Computed values

At the WC level, the (11-20) surface of SrCu2Se2 (P-3m1) (4.1 Å film) (remark: doubtful: it includes the strain energy of another functional's geometry) shows a surface energy σ of 0.38 J/m2.
At the r2SCAN+rVV10 level, substitutional Bi on the Sb site (5-fold site) in La₂ZrRh₄Sb₃ (P4̄m2, No. 115) (site fraction 1/9) shows a density of electronic states g(E) within roughly 0.4 eV on either side of the Fermi level of 0.694 states/eV per atom.
According to DFT-HSE06, a thin film exposing the (001) face of ZnInGa (≈12-Å-thick layer with the outermost Ga substituted by Cd, indices in the ordered crystal's lattice basis) (remark: doubtful) has a density of electronic states g(E) within roughly 0.2 eV on either side of the Fermi level of 0.373 states/eV per atom.
According to r2SCAN+SOC, Hf₄Ta₄TeSe₃ (I4mm, No. 107) (remark: doubtful: it includes the strain energy of another functional's geometry) has a formation energy from the elements of -0.76 eV/atom.